Computed values

Compound  Space group  Case  Method  Remark  top zone-centre optical mode [cm⁻¹]
hexagonal Cd5Zn  #187  -  HSE06  without LO-TO splitting  140
rhombohedral thallium antimony telluride (TlSbTe2)  #160  -  r²SCAN  without LO-TO splitting  145
Hf2PdGa  Fm-3m  -  PET-MAD-S 1.6 (machine-learned potential)  without LO-TO splitting  178
tetragonal RhTi2  #139  -  AM05  without LO-TO splitting  348
cubic GaRh3  #221  -  vdW-DF2  without LO-TO splitting  188
rhombohedral Cd5SSe5Zn  #146  biaxially strained by -0.5% in the (0001) plane  HSE06  without LO-TO splitting  270
tetragonal Cu5NiPt2  #139  biaxially strained by -1% in the (100) plane  PET-OMAD-S (machine-learned potential)  without LO-TO splitting  266
tetragonal cesium tellurate (Cs2TeO4)  #121  -  PBEsol  without LO-TO splitting  768
cubic MgSrTl2  #225  -  PBEsol  without LO-TO splitting  138
Rb4RuO4  C2/m  +2.25% shear strain between [100] and [010]  r²SCAN  without LO-TO splitting  691
orthorhombic Br4Cu2LiRb  #23  -  PBEsol  without LO-TO splitting  308
trigonal CoO2Se2Sr2Zn  #156  -1% uniaxial deformation along [11-20]  CHGNet 0.3.0+D3(BJ) (machine-learned potential)  not the ground state; without LO-TO splitting  550
trigonal FMnTe  #156  -  r2SCAN+rVV10  not the ground state; without LO-TO splitting  272
NaIn3P2Se2  P-4m2  -  r²SCAN  without LO-TO splitting  328
In5P4As  I-4  -  r²SCAN  without LO-TO splitting  338
orthorhombic ordered Si0.5Ge0.125Sn0.375  #35  biaxially strained by +4.5% in the (001) plane  r²SCAN  without LO-TO splitting  385
rhombohedral Se6SnTiZr  #146  in the unit cell of HfZrSnSe6  rVV10  without LO-TO splitting  234
rhombohedral Mg2Ti3  #166  (0001) in-plane biaxial strain of -2.4%, no out-of-plane cell relaxation  MACE-MPA-0 (machine-learned potential)  without LO-TO splitting  294
rhombohedral calcium stannate (CaSnO3)  #148  biaxially strained by -1% in the (0001) plane  r²SCAN  without LO-TO splitting  634
orthorhombic MgO4Ru  #30  biaxially strained by +0.8% in the (001) plane  PBEsol  without LO-TO splitting  717
cubic InLa7  #225  +3% uniaxial deformation along [110]  HSE06  without LO-TO splitting  91
rhombohedral BaNi2Si  #166  -  HSE06  without LO-TO splitting  339
orthorhombic Ag2Cu2LaLuZn6  #44  biaxially strained by +1.6% in the (010) plane  SevenNet-l3i5 (machine-learned potential)  without LO-TO splitting  225
monoclinic Ge3SSe2  #15  -  PET-OMAD-S (machine-learned potential)  without LO-TO splitting  180